bare Cu(111), reaction Ru(tmm)(CO)3 → Ru(tmm)(CO)2* + CO* (Ru(tmm)(CO)3 = tricarbonyl(trimethylenemethane)ruthenium) at a full inhibitor layer of butylamine (bound by BuNH2 → C4H10N* + ½ H2; 6.1 per nm²), less one molecule per cell,, 1.48 nm² cell by r²SCAN+rVV10 (remark: an unconfirmed saddle) => TS bond length of the reacting Ru–C pair 2.59 Å, TS bond length of the reacting Ru–Cu pair 2.84 Å, TS bond length of the reacting C–Cu pair 2.13 Å
bare W(110), (cyclopentadienyl)tris(dimethylamido)hafnium adsorbed on a full inhibitor layer of methanethiol (bound by MeSH → CH3S* + ½ H2; 8.1 per nm²), less one molecule per cell,, 1.48 nm² cell, gas at 10 Pa by transition-state theory on optB88-vdW//r²SCAN+rVV10 (remark: not checked against measurements; the reference layer relaxed to a lower form; with estimated vibrations) => log10(equilibrium coverage) of the molecularly adsorbed species at 250 °C, as a fraction of sites and with reactions neglected -7.7
ordered Hf$_{0.5}$Zr$_{0.5}$O$_{2}$ (space group Cmmm, #65), In$_\text{Hf}$ center by HSE (remark: a lower state may be missing; the carriers may be the host's own; a charge may not be stable; a further charge may be stable; not checked against measurements) => most positive thermodynamically stable charge state 1 e
(111) CaF$_{2}$ surface, reaction Ca(hfac)* + F* + Hhfac(g) → Ca(hfac)2* + HF(g) at a top Ca atom (originally bonded to 7 F), 1.52 nm² cell by RPBE//r²SCAN+rVV10 (remark: not checked against measurements) => reaction energy of the ligand's uptake 1.12 eV
bare TiN(100) slab, reaction MoO2Cl2 → MoO2Cl* + Cl* at a full inhibitor layer of 1,2,4-triazole (bound by triazole → C2H2N3* + ½ H2; 5.6 per nm²), 1.78 nm² cell by rev-vdW-DF2//r²SCAN+rVV10 (remark: not checked against measurements) => E$_{TS}$ − E(separated reactants) 1.08 eV, increase in TS energy caused by the inhibitor, relative to the uninhibited surface, each at its best site 4.33 eV, ΔE, separated reactants → adsorbed products -0.26 eV
step Al(C$_{2}$H$_{5}$)$_{2}$(ad) + [Ni(tmeda)Cl$_{2}$](ad) → Al(C$_{2}$H$_{5}$)$_{2}$Cl(ad) + [Ni(tmeda)Cl](ad) at the Al/Ni-terminated (110) face of NiAl, tmeda: tetramethylethylenediamine by rev-vdW-DF2 (remark: this method missed its lab check; further bonds break past the saddle) => reaction barrier referenced to the separately adsorbed reactants 0.21 eV
zinc-blende BP (space group F$\bar{4}$3m, #216), Li$_\text{i}$ center, charge +1, no free-carrier scattering, 1e20 defects/cm³ by PBEsol (partly with r²SCAN force constants) + T-matrix and Boltzmann transport (remark: the same calculation in r2SCAN missed its lab check on dopants that give free carriers) => phonon heat conductivity at a temperature of 200 K 664 W/m-K, phonon heat conductivity at a temperature of 400 K 267 W/m-K, phonon heat conductivity at a temperature of 600 K 170 W/m-K
reactant complex of the gas-phase abstraction Ir(EtCp)(chd) + OH → Ir(cyclo[CH2CHCHCHCHCH])(EtCp) + H2O, doublet; chd: 1,3-cyclohexadiene by r²SCAN-D4//ωB97X-D3(BJ) (remark: not checked against measurements) => enthalpy at 298 K with respect to the infinitely separated reactants -130.7 kJ mol⁻¹
rock-salt HgTe (space group Fm-3m), r2SCAN structure by LAK (remark: without dispersion, so weakly bound layers or chains may lie too far apart; the lattice has imaginary phonons at 295 K in one or more functionals) => ballistic-limit conductance per cross-sectional area, current crossing the (001) plane 0.581 ×10¹⁵ S/m², ballistic-limit conductance per cross-sectional area, current crossing the (110) plane 0.647 ×10¹⁵ S/m², ballistic-limit conductance per cross-sectional area, current crossing the (111) plane 0.663 ×10¹⁵ S/m²
zinc-blende Si$_{0.5}$Ge$_{0.5}$, V$_\text{Ge}$–B$_\text{Si}$, an ordered alloy, net spin 1 μB at charge 0 and 0 μB at charge -1 by DD-r²SCAN (remark: the same atoms are lower as another defect; the spin is unsure) => generalised configuration coordinate offset ΔQ between the 0 and -1 charge states 5.33 amu^½ Å, ΔR$_{max}$ between charge states 0 and -1 0.53 Å
amorphous indium-gallium oxide (3:1 In:Ga), Ga atom (with a share of the trapped electrons; neighbours O at 1.83, 1.88 and 2.03 Å; nearest metal In at 2.70 Å; 2.69 Å from the defect) at an O vacancy holding one H (charge -1; as H on metal; the missing O was bonded to 1 In and 2 Ga; nearest metals Ga at 1.8 Å, In at 2.0 Å, Ga at 2.7 Å, Ga at 3.0 Å and Ga at 3.5 Å) by r²SCAN (remark: a learned potential made the glass; it may ionize in a larger cell; metals trap two of the electrons, and in HSE06 such forms are almost never as stable as charge +1) => increase in s-electron count within the atomic sphere relative to the same atom without the defect 0.14
2-atom Cu cluster on the bare, p(2×2)-reconstructed Ge(100) surface with buckled dimers, unreacted with the surface by rev-vdW-DF2 (remark: the same calculation in r2SCAN+rVV10 missed its lab check; an atom lies within the surface) => energy of the heaped or upright form less the flat-lying form 0.39 eV